[r2SCAN+rVV10] cubic Mn₃Co(110) [Fm-3m], 7.9 Å thin film (remark: doubtful: it includes the strain energy of another functional's geometry): surface energy σ = 2.06 J m⁻²
[mBEEF] CaTl3 [Pm-3m], (311) surface, 8.6 Å film (remark: doubtful: it includes the strain energy of another functional's geometry): surface energy σ = 0.44 J m⁻²
[r²SCAN] monoclinic ZrTi₄Ir(010) [C2/m], 4.5 Å thin film: surface energy σ = 1.89 J m⁻²
[HISS] hexagonal VRu₃(10-10) [P6₃/mmc], 4.7 Å thin film (remark: doubtful: it includes the strain energy of another functional's geometry): surface energy σ = 2.64 J m⁻²
[SevenNet-0 (machine-learned potential)] cubic Ti₆Al₂C(111) [Fm-3m], 18.9 Å thin film: surface energy σ = 1.61 J m⁻²
[r2SCAN+D3(BJ)-ATM] orthorhombic LaYPd₂In₄(010) [Amm2], 4.6 Å thin film (remark: doubtful: it includes the strain energy of another functional's geometry): surface energy σ = 1.19 J m⁻²
[PET-OMAD-S (machine-learned potential)] Te [Pm-3m], (001) surface, 16.2 Å film: surface energy σ = 0.16 J m⁻²
[vdW-DF-cx] tetragonal BeZnTe₂(110) [I-42d], 10.3 Å thin film (remark: doubtful: it includes the strain energy of another functional's geometry): surface energy σ = 0.51 J m⁻²
[HSE06] tetragonal SrGa₆(101) [P4/nbm], 9.5 Å thin film (remark: doubtful: it includes the strain energy of another functional's geometry): surface energy σ = 0.85 J m⁻²
[r2SCAN+rVV10] perovskite zinc metagermanate(001) [Pnma], 10.0 Å thin film: surface energy σ = 1.67 J m⁻²
[HSE06] monoclinic TlHfS₂F(010) [P2₁/m], 7.3 Å thin film: surface energy σ = 0.39 J m⁻²
[optB88-vdW] YHfN2 [R-3m], (11-20) surface, 8.2 Å film (remark: doubtful: it includes the strain energy of another functional's geometry): surface energy σ = 2.74 J m⁻²